DFT results

Crystal & Space group & Theory & Energy of mixing from Hf3TiSe8 and Zr3TiSe8 in the R-3m structure [meV/atom] \\
\hline
Hf2ZrTiSe8 & C2/m & HSE06+D3 & 0.475 \\